| Formula | Space group | System | Functional | Lattice thermal conductivity (κl) along [100] [W/m·K] | κL,b [W/m·K] | Lattice thermal conductivity κl in the c direction [W/m·K] |
|---|---|---|---|---|---|---|
| SrCoOSe | P6₃mc | at 600 K | r²SCAN | 4.2 | 4.2 | 2.0 |
| CuHgInTe3 | Cm | at 300 K | r²SCAN+rVV10 | 1.6 | 2.1 | 1.6 |
| BaV₂SiO₈ | P3̄ | at 600 K | r²SCAN | 2.2 | 2.2 | 1.1 |
| Al₅O₃N₃ | Pmm2 | at 600 K | r²SCAN | 57 | 15 | 26 |